| compound | symmetry | system | functional | specific surface energy [J m-2] |
|---|---|---|---|---|
| Ba6Os2ON6 | R-3 | (0001) surface, ending in Ba3OsN3 over O | r2SCAN | 0.46 |